At the rVV10 level, Heusler Ni2MnSn (No. 225) shows a site-resolved spin magnetic moment of Ni of 0.24 Bohr magnetons and a site-resolved spin magnetic moment of Mn of 3.47 Bohr magnetons.

According to BLYP, K2Te (Fm-3m) has a heat of formation of -1.2 eV atom⁻¹.